Computed values

r2SCAN, against HSE06's band edges run on tetragonal cadmium diphosphide, magnesium interstitial (Mg_i) finished: defect's donor level, below the conduction-band bottom = 0.37 eV, defect's deepest level, from the nearer band edge = 0.70 eV
r2SCAN run on hexagonal CaZn5 (space group No. 191) finished: shear modulus = 48 GPa, Young's modulus = 118 GPa
r2SCAN run on orthorhombic NbReSi (space group No. 62), without spin polarization finished: density = 11.19 g/cm³, cohesive energy = 6.68 eV/atom, states at Fermi level = 0.642 per eV per atom
evGW0 from r2SCAN run on Hg(C5H3N6)2·2H2O (space group P21/c) finished: least direct gap by evGW0 = 6.00 eV
r2SCAN run on Ti3P-type La3Ge (space group P42/n), (110) surface finished: surface energy = 0.8 J/m2
the study of a defect (r2SCAN+rVV10, against HSE06's band edges) run on monoclinic gallium(III) telluride (space group No. 9), cobalt incorporated on the gallium sublattice (CoGa) finished: defect's formation energy in mid-gap, under the growth that favours it = 0.34 eV, defect's formation energy in mid-gap on its cheapest site, under the growth that favours it = 0.34 eV
r2SCAN run on hexagonal Ti3Mo2Ge3 (space group No. 193) finished: bulk modulus = 168 GPa
r2SCAN run on tetragonal MnCo5Ga2 (space group No. 123) finished: bulk modulus = 183 GPa